Simulation summary

HgGaSbS in R3m; GGA-PBEsol; enthalpy of formation -0.21 eV/atom
TaSn<sub>2</sub>PtTe<sub>8</sub> in P3m1; DFT-LDA (remark: doubtful: it includes the strain energy of another functional's geometry); enthalpy of formation -0.13 eV/atom
La<sub>2</sub>Ir<sub>2</sub>Ag in Cmmm; GGA-PBEsol; enthalpy of formation -0.46 eV/atom
MnFe<sub>5</sub>Ga<sub>6</sub> in Immm; PET-OMat-S (machine-learned potential) (remark: not the ground state); enthalpy of formation -0.07 eV/atom
SnMn<sub>4</sub>Se<sub>2</sub>Te<sub>3</sub> in I-4m2; r²SCAN; enthalpy of formation -0.55 eV/atom
Sn<sub>2</sub>Ge<sub>2</sub>C<sub>3</sub> in R3m; WC (remark: doubtful: it includes the strain energy of another functional's geometry); enthalpy of formation 0.83 eV/atom
1T-niobium(IV) selenide; LAK (remark: doubtful: it includes the strain energy of another functional's geometry); enthalpy of formation -0.85 eV/atom
Cu<sub>4</sub>HF<sub>3</sub> in Pm-3m; HSE; enthalpy of formation -0.63 eV/atom
Al4SiC4 in P63mc; SevenNet-l3i5 (machine-learned potential); enthalpy of formation -0.16 eV/atom
Sr<sub>2</sub>RhNiSi<sub>2</sub> in P-4m2; r²SCAN; enthalpy of formation -0.65 eV/atom
CsPo in F-43m; r2SCAN+SOC (remark: doubtful: it includes the strain energy of another functional's geometry); enthalpy of formation -0.37 eV/atom
SrCaSn4 in P2/m; HSE (remark: doubtful: it includes the strain energy of another functional's geometry); enthalpy of formation -0.48 eV/atom
ordered ScTe<sub>0.5</sub>S<sub>0.5</sub> in P4/mmm; rSCAN; enthalpy of formation -1.51 eV/atom
ordered GaSe<sub>0.5</sub>S<sub>0.5</sub> in P-3m1; PET-OMAD-S+D3(BJ) (machine-learned potential); enthalpy of formation -0.62 eV/atom
ordered ScTa<sub>0.75</sub>Nb<sub>0.25</sub>O<sub>4</sub> in C2; MACE-MPA-0 (machine-learned potential); enthalpy of formation -3.31 eV/atom
NbSn<sub>2</sub>Se<sub>3</sub>S<sub>3</sub> in R3; HSE06+D3(BJ) (remark: doubtful: it includes the strain energy of another functional's geometry); enthalpy of formation -0.62 eV/atom
InAlO3 in R3c; GGA-PBEsol; enthalpy of formation -2.32 eV/atom
Ba<sub>4</sub>PbO<sub>5</sub> in I4; WC (remark: doubtful: it includes the strain energy of another functional's geometry); enthalpy of formation -2.45 eV/atom
Sr2CuPd3P4 in P-4m2; PET-OMat-S (machine-learned potential); enthalpy of formation -0.74 eV/atom
C<sub>2</sub>CuN<sub>2</sub>Se<sub>2</sub> in C2/m; PET-OMat-S (machine-learned potential) (remark: doubtful: it includes the strain energy of another functional's geometry); enthalpy of formation 0.39 eV/atom
Cs3H2F in Immm; GGA-PBEsol; enthalpy of formation -1.02 eV/atom
YTaN<sub>2</sub>O in C2/m; GGA-PBEsol; enthalpy of formation -1.99 eV/atom
Na<sub>4</sub>SnPb<sub>3</sub>Br<sub>12</sub> in I4/m; r²SCAN; enthalpy of formation -1.30 eV/atom
Pb<sub>2</sub>Hg<sub>5</sub>SeTe<sub>6</sub> in R3m; BEEF-vdW (remark: doubtful: it includes the strain energy of another functional's geometry); enthalpy of formation -0.01 eV/atom
VMo<sub>3</sub>B<sub>4</sub> in Cmc2<sub>1</sub>, Cmc21-ordered, unlike-pair fraction 40%; DFT-LDA (remark: doubtful: it includes the strain energy of another functional's geometry); enthalpy of formation -0.65 eV/atom
Zn<sub>7</sub>S<sub>5</sub>Se<sub>2</sub> in C2/m; r²SCAN (remark: doubtful: it includes the strain energy of another functional's geometry); enthalpy of formation -0.63 eV/atom
Al<sub>3</sub>NiPt in P3m1; DFT-LDA; enthalpy of formation -0.83 eV/atom
TaNb<sub>2</sub>W<sub>4</sub>Mo in R-3m; GAM; enthalpy of formation -0.03 eV/atom
Mg<sub>2</sub>ErMn<sub>6</sub>Ni<sub>3</sub> in P-1; GGA-PBE; enthalpy of formation -0.03 eV/atom
TaMoRuCo<sub>5</sub> in Pmm2; BLYP (remark: doubtful: it includes the strain energy of another functional's geometry); enthalpy of formation -0.07 eV/atom
VAg<sub>4</sub> in C2/m; PET-OMat-S (machine-learned potential); enthalpy of formation 0.24 eV/atom
TaPd<sub>3</sub>Si<sub>5</sub> in Imm2; r²SCAN; enthalpy of formation -0.12 eV/atom